At the r²SCAN level, a near-interface As dangling-bond trap with Al, Ga and In back bonds (one of each) for Al₂O₃ on As-terminated In₀.₅Ga₀.₅As(001) (1.0 Å into the In0.5Ga0.5As from interface 2, the lower As-terminated (001) face of In0.5Ga0.5As against Al2O3, total charge 0, reaction: As-H + H′2 → As-H′ + HH′) (remark: one path at one site in one model; an end point may not be fully relaxed; more than one step, with one saddle converged; only H's modes are counted; not checked against measurements) shows a zero-point energy correction to the forward activation energy, with hydrogen of -0.098 eV, a ZPE correction to the forward barrier (D) of -0.069 eV, a ΔZPE of the reverse barrier with hydrogen of -0.098 eV, a zero-point shift of the backward barrier, ²H of -0.069 eV, a ΔZPE of reaction for H of 0.000 eV and a ΔZPE of reaction for D of 0.000 eV.

At the DLPNO-CCSD(T)/CBS//B3LYP-D4 plus ωB97M-V/SMD solvation level, the wet-etch step in which aqueous F⁻ breaks the Al-N bond of the AlN cluster model Al(OH)₂(H₂O)-NHAl(OH)₂(H₂O) (1 M etchant, 3 more waters treated explicitly, bond from the metal to the incoming group forms first) (remark: this method missed its lab check; the change with temperature is unreliable; the metal has fewer neighbors than in many solids, so may react far more easily than its film; the metal may hold too few waters; ωB97M-V's barriers on metals are below measured ones; forms with a further bridge, which can be much lower, were left out) shows a log₁₀(k_TST/s⁻¹) per bond (80 °C, [etchant] = 1 M) of 4.6.

At the r²SCAN level, Rh substituting for Ta in amorphous Ta₅₀C₂₅N₂₅ (mean across local environments, one per site) (remark: not checked against measurements; a learned potential made the glass) shows a formation energy of the substitutional atom, bulk Rh and Ta references of 1.06 eV.

At the r2SCAN+rVV10//rev-vdW-DF2 level, the H-transfer step from adsorbed NH₃ to the Rh(211) surface, NH₃* → NH₂* + H* (remark: the same calculation in rev-vdW-DF2 missed its lab check; the slab's lower magnetic state isn't used) shows an activation energy from the adsorbed reactant of 0.86 eV and an ETS relative to the gas-phase reactant of -0.47 eV.

At the ωB97M-V/C-PCM//B3LYP-D4 level, the aqueous cleavage of the Si-Si bond of Si(SiH3)F2-SiH3 (a cluster model of silicon) by HO2⁻ (keeping its O-O bond) (3 further explicit waters, etchant at 1 mol/L, associative path) (remark: this method missed its lab check; no saddle was found, so a constrained structure stands in for it) shows an activation free energy from the separated reactants to the first transition state (Si–O bond formation) at 25 °C of 21.8 kJ mol⁻¹.

According to r2SCAN with HSE06 band edges, Gd_C in 4H-CSi (space group No. 186) (2a site, CN = 4 (Si), d_avg = 1.89 Å) (remark: a charge may not be stable; this method missed its lab check on levels) has a zero-phonon line for hole capture in charge state -1 of 2.61 eV, a Franck–Condon shift for hole capture at charge -1 of 0.23 eV, an average phonon energy for hole capture in charge state -1 of 76 meV, a S (Huang–Rhys, lower bound) for h⁺ capture at q = -1 of 3.0, a classical barrier for nonradiative hole capture in charge state -1 of 6.24 eV and an emission FWHM at room temperature for hole capture in charge state -1 of 0.33 eV.

According to r²SCAN, the C_O–V_O center in monoclinic O₂Zr (at the global minimum of its migration energy profile) (remark: not checked against measurements) has a relaxation volume in charge state 0 of 5.9 Å^3.

At the PBE0-D3(BJ)/SMD//B3LYP-D4 level, the aqueous cleavage of the Si-C bond of Si(OH)3-C(SiH3)3 (a cluster model of SiC or SiCO) by OH⁻ (3 further explicit waters, etchant at 1 mol/L, associative path) (remark: this method missed its lab check; the change with temperature is unreliable) shows a log₁₀(k_TST/s⁻¹) per bond (80 °C, [etchant] = 1 M) of 2.7.

At the ωB97M-V//r2SCAN+rVV10 level, tricarbonyl(trimethylenemethane)ruthenium adsorbed on a full inhibitor layer of acetylacetone (enol) (bound by Hacac + OH* → C5H7O2* + H2O; 3.6 per nm²) on amorphous Al2O3 with 7.2 OH per nm² (1.11 nm² cell) (remark: not checked against measurements; one patch of a glass that a learned potential made; the slab has a lower form) shows a non-dissociative adsorption energy (negative if bound) of -0.65 eV.

According to r2SCAN+rVV10 on rescaled PBEsol geometries, atomic chlorine adsorbed on the (0001) surface of Ru (space group No. 194) (stepped (011̄9), unreconstructed, step type: A (close-packed, square microfacet), step sequence: alternating A/B, avg. terrace width: 10.5 Å, Cl line density: 1 per 8.1 Å of step) (remark: not checked against measurements) has a step binding energy (most stable step site vs. most stable terrace site, positive if the step is favored) of 0.28 eV, a change in step energy per unit length on moving Cl from the terrace to the step of -35 meV/Å, a log10 of the step-to-terrace site occupancy ratio (most stable site of each, dilute Boltzmann estimate at 25 °C) of 4.8, a log10 of the step-to-terrace site occupancy ratio (most stable site of each, dilute Boltzmann estimate at 200 °C) of 3.0 and a log10 of the step-to-terrace site occupancy ratio (most stable site of each, dilute Boltzmann estimate at 400 °C) of 2.1.

According to B2GP-PLYP-D3(BJ)//ωB97X-D3(BJ), the electron-impact fragmentation of CF₃COOH gas into the anion CF₃⁻ and the cation HOCO⁺ (parent molecule: trifluoroacetic acid) (remark: not checked against measurements) has a thermochemical threshold Eth(0 K) of 10.07 eV.

According to PBEsol on r2SCAN+rVV10 geometries, N in place of O at the 180° domain wall on (010) in polar orthorhombic (Pca21) HfO2 (with the tetragonal pattern reversed and the polar layers in register, which is locally Pbca, charge -1, defect at (0.25, 0.75, 0.25) of the non-polar parent's cell, 3-fold O site, one defect per 53 Å² of wall, wall moving with oxygen crossing the cation plane) (remark: not checked against measurements; uncorrected for its images' field, which can attract the wall) has a barrier to the wall stepping through the defect in the more favourable direction of 0.801 eV, a migration barrier for the domain-wall step through the defect, harder direction of 0.846 eV, an overall activation energy for the domain wall to cross the defect, easier direction of 0.855 eV and an overall DW propagation barrier across the defect site (harder direction) of 0.890 eV.

According to DD-RSH-CAM, S on Te's site in trigonal Te (space group P3121) (remark: this method missed its lab check) has an only stable charge state of 0.00 e.

At the scalar-relativistic ωB97M-V level, an isolated neutral P–As atom pair (lowest-lying state found, measured from the free-atom dissociation limit) (remark: not checked against measurements) shows an interatomic potential at 0.5 Å of 993.7 eV, an interatomic potential at 0.6 Å of 558.2 eV, an interatomic potential at 0.7 Å of 319.0 eV, an interatomic potential at 0.8 Å of 193.5 eV, an interatomic potential at 0.9 Å of 123.3 eV and an interatomic potential at 1 Å of 80.66 eV.

At the r²SCAN level, the coherent twin boundary on (111) in GaSb (space group F-43m) (a rotation twin, under 3% compressive strain along the plane's normal, counting the work against that constant stress, repeated every 34 Å) (remark: not checked against measurements; a shift away from the gap comes only from the repetition) shows a calculated BGN of 0.038 eV, a valence band edge shift with respect to the perfect crystal of -0.003 eV and a conduction-band-edge shift with respect to the defect-free crystal, ΔE_CBM of -0.041 eV.

According to r²SCAN, antipolar orthorhombic (Pbca) ZrO2 with Si on 6.25% of the cation sites (clamped to the polar phase's (111) plane at -3% biaxial strain, in its own lowest orientation, one quasi-random Zr30Si2O64 cell) (remark: not checked against measurements) has a smallest pseudocubic lattice constant of 4.995 angstrom, an intermediate-length cell edge in the pseudocubic setting of 5.054 angstrom and a pseudocubic long-axis length of 5.203 angstrom.